Computed values

CsInVCl6 (P312) was studied in r2SCAN+rVV10 (remark: not the ground state), where its net magnetic moment μ equals 0.33 μB/atom.

The (110) surface of ScCoCuIn (F-43m) (4.4 Å film) was studied in N12, where its net magnetic moment μ equals 0.01 μB/atom.

Within r²SCAN, CsRbPuO2Br4 (No. 8) is found to have a net magnetic moment μ of 0.22 μB/atom.

A (100) film of Fe7Ni3 (about 13 Å thick ({110} on the underlying cubic axes)) was studied in HSE, where its net magnetic moment μ equals 2.31 μB/atom.

A (001) film of Pt5Ni4 (about 8 Å thick ({210} on the underlying cubic axes), with Au for the outermost Ni) was studied in MVS, where its net magnetic moment μ equals 0.40 μB/atom.

Within optB88-vdW, the (0001) surface plane of Ru2Co (No. 164) (t_film = 6.3 Å) is found to have a net magnetic moment μ of 0.21 μB/atom.

The (10-11) surface of FeCo2Ni2 (R-3m) (6.4 Å film) was studied in r²SCAN, where its net magnetic moment μ equals 1.66 μB/atom.

Within GGA-PBEsol, the (100) surface plane of W2TiVO8 (No. 44) (t_film = 10.1 Å) is found to have a net magnetic moment μ of 0.05 μB/atom.

The (110) surface plane of Fe2CoPtNi2 (No. 99) (t_film = 5.5 Å) was studied in GGA-PBEsol, where its net magnetic moment μ equals 1.56 μB/atom.

CrIr2Rh (No. 139) was studied in OFR2, where its net magnetic moment μ equals 0.32 μB/atom.

Within GGA-PBEsol, CrCo3 (No. 194) (remark: doubtful) is found to have a net magnetic moment μ of 0.22 μB/atom.

A (100)-oriented film of V2MoAu (thickness: approx. 9 Å, indexing: ordered cell, substitution: Cu for outermost Au) was studied in GGA-PBEsol, where its net magnetic moment μ equals 0.24 μB/atom.

Hf2Fe3Sn (No. 194) was studied in r²SCAN, where its net magnetic moment μ equals 0.75 μB/atom.

A (100)-oriented film of Co3Ga (thickness ≈ 7 Å, Sn substituted for the outermost Ga) was studied in GGA-PBEsol, where its net magnetic moment μ equals 0.99 μB/atom.

Within GGA-PBEsol, the (10-10) surface plane of Fe7Co2 (No. 164) (t_film = 10.3 Å) is found to have a net magnetic moment μ of 2.38 μB/atom.

RuNi4Ag3 (No. 1) was studied in BEEF-vdW, where its net magnetic moment μ equals 0.29 μB/atom.